First-principles data

We ran transition-state theory on r2SCAN+rVV10 (no better than guessing on published processes) on the initial uptake of bis(ethylcyclopentadienyl)ruthenium after the inhibitor butanal (100 Pa; a full layer wherever it stays) on bare W(110) vs. methylated a-SiO₂ as a SiOCH model (2.8 nm⁻² Si-CH₃, 1.4 nm⁻² OH) (at 10 Pa precursor) (remark: this method missed its lab check on sticking probabilities; first steps on ideal surfaces, not a film's selectivity; one patch of a glass that a learned potential made; the slab may have a lower form; this approach missed its lab check on selectivity; uptake on SiOCH may be too high; uptake on W(110) may be too high) and found that its log10 uptake rate on W(110) minus log10 uptake rate on SiOCH at 250 °C is 0.9 and its log10 uptake rate on W(110) minus log10 uptake rate on SiOCH at 350 °C is -0.2.

We ran r2SCAN+rVV10//rev-vdW-DF2 on the reaction SiCl2CH3* → CH3* + SiCl2* on Ru(0001) (remark: the same calculation in rev-vdW-DF2 missed its lab check) and found that its activation energy from the adsorbed reactant is 0.71 eV.

When a single gas-phase pair of neutral Be and K atoms (for the lowest-energy unrestricted determinant found) is calculated with scalar-relativistic LDA (remark: unlike r2SCAN's), the net number of unpaired spins at a separation of 1.5 Å is 1 and the net number of unpaired spins at a separation of 1.6 Å is 1.

When a C atom (in C4O4W; bonded to O and W; one of 3 alike) of reacted W(CO)6 (split into C4O4W (on Al and Ru) and 2 × CO (on Ru)) on clean RuAl(110) slab (surface coverage 1.00 nm⁻²) is calculated with PBEsol ΔSCF on r2SCAN+rVV10 geometries (remark: its lab check passed, but had no case like this; other products may be lower), the C 1s BE (vs. E_F, one-point calibration to experiment) is 285.25 eV.

We ran HSE06 ΔSCF on an Al atom (bonded to 4 O at 1.75 to 1.77 Å; 2.1 Å into the amorphous Al2O3 from the interface) in a stack of amorphous HfO₂/amorphous Al₂O₃ heterostructure (remark: atoms' shifts narrowly missed their lab check; one small model of the interface; the frozen core made Al's shifts 12% off in test molecules) and found that its aluminum 2p binding energy minus its average over the interior of the amorphous Al₂O₃ layer is -0.30 eV.

When an O vacancy with added N near the interface of amorphous SiO2 on amorphous InGaZnO4 (3.3 Å into the amorphous InGaZnO4 from interface 1) is calculated with DFT-HSE06 (remark: one site in one model; a metastable level; the glass itself may hold the carrier; includes a wider rearrangement of the stack; an unsure charge correction; its depth differs with its charge; this method missed its lab check), the E(+3/+2) − E_V, with E_V of amorphous InGaZnO₄ is 2.58 eV.

When the reaction H* + H* → H2(g) (recombinative desorption) at the two atoms of one dimer (Si-H and Si-H) on H-covered Si₀.₂₅Ge₀.₇₅(001)-2×1, coherently strained to Si (−3.0% in-plane strain) (2.36 nm² supercell) is calculated with rev-vdW-DF2//r2SCAN+rVV10 (remark: not checked against measurements; one random arrangement of the alloy), the net reaction energy to the desorbed, separated products is 1.83 eV, the ΔE(ads. products), pre-desorption reaction energy is 1.77 eV and the energy cost of desorbing the gaseous product from the surface is 0.06 eV.

When an O atom (bonded to C and Si, and to Al of the surface) of intact adsorbed SiMe3(OEt) on amorphous Al₂O₃ with 7.2 OH groups/nm² (surface coverage 0.90 nm⁻²) is calculated with r2SCAN on r2SCAN+rVV10 geometries (remark: one small patch, and a learned potential made the glass; the surface is metastable, as it has a lower form), the Bader atomic charge q(O) in the electronic ground state is -1.42 e, the Bader charge of O with the core hole (hole charge included) is -0.83 e and the adsorbate's uptake of Bader electrons in response to core ionisation (overstates the charge transfer) is 0.10.

We ran a mean-field microkinetic model on RPBE//rev-vdW-DF2 (worse than guessing on published processes) on thermal ALD of TiAl on Al-terminated γ-TiAl(110) from TiCl4, then AlH3(N(CH3)3) (doses: 10 Pa for 2 s then 100 Pa for 10 s, with 5 s purges) (remark: this model missed its lab check; some by-products' volatility is assumed; saturation is unsure, as dense layers rebuild the surface; etching; that may be false, as this functional puts deposition too far uphill; the amount may depend on the film's assumed reach; the co-reactant alone keeps depositing its own metal; etching may be this functional's error) and found that its net number of Al atoms deposited per unit area per cycle at 300 °C is -0.90 atoms/nm² and its net number of Ti atoms deposited per unit area per cycle at 300 °C is -0.90 atoms/nm².

We ran rev-vdW-DF2//r2SCAN+rVV10 on the reaction Cl* + H* → HCl(g) (recombinative desorption) at neighbouring atoms of two dimers in one row (Si-Cl and Si-H) on Si(001)-2×1, otherwise covered with H, at +1.5% in-plane strain (2.44 nm² supercell) (remark: r2SCAN+rVV10 missed its lab check on barriers; a lower path may exist) and found that its forward activation energy is 2.74 eV, its energy barrier of the reverse surface reaction, from adsorbed products is -0.13 eV and its energetic span of the reaction path, desorption included (largest rise from any state to a later one) is 3.08 eV.

We ran optB86b-vdW on r2SCAN geometries on dissolved Mo in TiSi2 [Fddd] (rich limits set by the pure elements or spontaneous vacancies, ignoring other compounds) (remark: not checked against measurements) and found that its equilibrium E_a for interstitial diffusion from the ground-state site, Ti-rich is 3.71 eV and its equilibrium E_a for interstitial diffusion from the ground-state site, Si-rich is 5.36 eV.

We ran ωB97M-V/SMD//B3LYP-D4 on the aqueous reaction of H₃PO₄ with SiF₃–NH₂ (a molecular model of silicon nitride) to cleave the Si–N linkage (3 additional explicit water molecules, 1 M etchant, associative mechanism) (remark: this method missed its lab check) and found that its reactant-complex free energy at 25 °C, referenced to the free reactants is 30.3 kJ/mol, its ΔG for forming the first intermediate, an adduct, from the separate reactants at 25 °C is 19.4 kJ/mol, its G_rel of intermediate 2 (adduct, 25 °C, reference: reactants at infinite separation) is -37.7 kJ/mol, its free-energy change at 25 °C on going from the isolated reactants to the third transition state (formation of the Si-O bond) is -10.0 kJ/mol, its G(INT3, adduct) − G(separated reactants) at 25 °C is -57.7 kJ/mol and its Gibbs energy of the fourth transition state relative to the separated reactants (Si-N breaks and 4 H transfers, 25 °C) is 9.5 kJ/mol.

When the reaction MoO2Cl* → MoO2* + Cl* on Mo/N-terminated β-Mo2N(001) is calculated with harmonic transition-state theory on optB88-vdW//rev-vdW-DF2 (remark: the same calculation in rev-vdW-DF2 missed its lab check on barriers), the log10 of the rate constant of the forward reaction in s⁻¹ at 200 °C is 7.9, the log10 of the rate constant of the forward reaction in s⁻¹ at 300 °C is 8.8, the log10 of the rate constant of the forward reaction in s⁻¹ at 400 °C is 9.4 and the common logarithm of the rate constant of the back reaction in s⁻¹ per site, at 300 °C and unit coverages is 5.4.

We ran B2GP-PLYP-D3(BJ)//ωB97X-D3(BJ) on the gas-phase dissociative ionization e⁻ + GaMe(OiPr) → Ga(OiPr) + CH3⁺ + 2 e⁻ (remark: not checked against measurements) and found that its thermochemical threshold at 0 K is 10.62 eV.

We ran DFT-r2SCAN on the O–F complex (O_N–F_N) in GaN (gallium(III) nitride) (most favourable atomic arrangement for each defect charge) (remark: the pair may not be bound; not checked against measurements) and found that its minimum eigenvalue of the elastic dipole tensor P(q = +3), electron chemical potential at the VBM (positive for a defect that expands the host) is 4.6 eV, its elastic dipole tensor, middle principal component, q = +3, E_F at VBM, positive if the defect expands the lattice is 14.5 eV and its largest principal elastic dipole component, q = +3, Fermi level referenced to and set at the VBM (positive sign for lattice dilation) is 15.0 eV.

We ran ωB97M-V//ωB97X-D3(BJ) on dissociative electron capture by gaseous RhOCl₂ to give RhOCl⁻ and atomic chlorine (remark: not checked against measurements) and found that its thermochemical threshold at 0 K is -0.39 eV.